Q: What does DFT-r2SCAN give for EuAg4In8 (space group I4/mmm)?
A: The V_zz at the Ag nucleus is -1.66 ×10²¹ V/m² and the Ag-site field-gradient asymmetry parameter is 0.43.

Task: estimate the r²SCAN+rVV10 result for 2H-TaTe2 (space group P63/mmc).
Answer: nearest-neighbour Ta–Te distance 2.80 Å

Q: What does r²SCAN + spin-orbit coupling give for C6H8O4 (space group P-1)?
A: The valence-band spin splitting is 0.00 meV, the linear-in-k valence-band spin-splitting parameter is 0.00 eV Å, the energy separation of the spin-split conduction bands is 0.00 meV and the conduction-band spin-splitting coefficient α is 0.00 eV Å.

Task: estimate the r²SCAN+rVV10 result for BaCuSbSe₃ (space group P2₁/m, No. 11).
Answer: effective mass of electrons 0.32 mₑ

Task: estimate the r²SCAN + spin-orbit coupling result for C₁₆H₂₆Cl₄N₂O₈Pt (space group P1̄, No. 2).
Answer: valence-band spin splitting 0.00 meV, linear-in-k valence-band spin-splitting parameter 0.00 eV Å, energy separation of the spin-split conduction bands 0.00 meV and conduction-band spin-splitting coefficient α 0.00 eV Å

Task: estimate the DFT-r2SCAN result for La₃Pd₂Au₄ (space group C2/m, No. 12).
Answer: average Bader volume of La 21.6 Å3, average Bader volume of Pd 23.1 Å3 and average Bader volume of Au 25.8 Å3

Q: What does DFT-r2SCAN give for YMg₂Al₂ (space group I4/mmm, No. 139)?
A: The color coordinate L* is 80, the CIELAB a* is 5, the b* is 3 and the CIELAB chroma C* is 6.

Q: What does DFT-r2SCAN give for Rb₂Mg₃HgF₁₂ (space group R3̄m, No. 166)?
A: The E_hull is 62 meV atom⁻¹, the cohesive energy per atom is 3.84 eV atom⁻¹, the crystal density is 3.97 g/cc and the ΔH_f (incl. SOC) is -2.867 eV atom⁻¹.

Q: What does GW (G₀W₀@r²SCAN) give for Y₂O₂(CO₃) (space group Cmcm, No. 63)?
A: The theoretical E_g is 6.97 eV.

Q: What does r²SCAN+rVV10 give for CsCeAgS₃ (space group Cmcm, No. 63)?
A: The valence-band separation E_v1 − E_v2 is 0.00 eV.

Q: What does DFT-r2SCAN give for Na3PdGa3O8 (space group R-3m)?
A: The m_e* in the ab plane is 0.80 mₑ and the electron effective mass along the c axis is 2.0 mₑ.

Task: estimate the DFT-r2SCAN result for ZrTaW₄ (space group F4̄3m, No. 216).
Answer: bulk modulus B_0 248 GPa

Q: What does DFT-r2SCAN give for CrFe₂GaC (space group P4/mmm, No. 123)?
A: The real part of the relative permittivity at 633 nm is 3.7 and the optical dielectric constant (imaginary part, 633 nm) is 19.

Task: estimate the DFT-r2SCAN result for LaYAuZn (space group P4mm, No. 99).
Answer: total spin magnetic moment with spin-orbit coupling 0.20 μB per formula unit

Task: estimate the r²SCAN+rVV10 result for Rb2TlPa3Se8 (space group Cm).
Answer: nearest-neighbour Pa–Se distance 2.77 Å, nearest-neighbour Tl–Se distance 2.89 Å and nearest-neighbour Rb–Se distance 3.33 Å

Q: What does DFT-r2SCAN give for Nb₃Ru₃Ir₂ (space group Pmmm, No. 47)?
A: The 44 component of the elastic stiffness tensor in Voigt notation is 166 GPa, the 55 component of the elastic stiffness tensor in Voigt notation is 70.1 GPa and the 66 component of the elastic stiffness tensor in Voigt notation is 147 GPa.

Q: What does DFT-r2SCAN give for Ba₆Pd₃Au (space group P2₁/m, No. 11)?
A: The Ba-5d N(E_F) per eV per Ba atom is 0.71, the Pd-4d N(E_F) per eV per Pd atom is 0.046 and the Au-5d N(E_F) per eV per Au atom is 0.032.

Task: estimate the DFT-r2SCAN result for NaNS₂O₄F₂ (space group P2₁/c, No. 14).
Answer: shear modulus 5.6 GPa, E 14.7 GPa, Poisson's ratio 0.31, crystal density 2.34 g/cc, B 10.8 GPa and universal anisotropic index 2.5

Q: What does DFT-r2SCAN give for BiInTa2O8 (space group P-1)?
A: The effective mass of holes at an angle of 15° to [11̄1̄] is 4.1 mₑ, the effective mass of holes at an angle of 19° to [110] is 5.1 mₑ and the effective mass of holes at an angle of 24° to [11̄1] is 20 mₑ.

Task: estimate the r²SCAN+rVV10 result for InICl2 (space group P-1).
Answer: effective mass of electrons 1.80 mₑ

Q: What does r²SCAN+rVV10 give for CsKBaCdBi₂ (space group Pmc2₁, No. 26)?
A: The K NQCC (absolute value) is 1.38 MHz, the maximum potassium nuclear quadrupole resonance (NQR) frequency is 0.724 MHz, the V_zz at the Ba nucleus is 3.62 ×10²¹ V/m², the Ba-site field-gradient asymmetry parameter is 0.22, the Ba NQCC (absolute value) is 20.7 MHz and the maximum barium nuclear quadrupole resonance (NQR) frequency is 10.4 MHz.

Task: estimate the DFT-r2SCAN result for GaCrS3 (space group C2/c).
Answer: electron effective mass m_n* (density of states) 4.4 mₑ, 300 K effective density of conduction-band states N_C 2.3e+20 cm⁻³, energy separation to the next conduction band of the same spin 0.00 eV, m_h* 2.2 mₑ, hole density-of-states effective mass 3.2 mₑ and valence-band effective DOS at 300 K 1.5e+20 cm⁻³

Task: estimate the DFT-r2SCAN result for IrCuIn₂ (space group Amm2, No. 38).
Answer: N(E_F) with SOC 0.43 per eV per atom

Task: estimate the r²SCAN+rVV10 result for AuCrTe₂ (space group R3̄m, No. 166).
Answer: average volume per atom 27.8 Å³/atom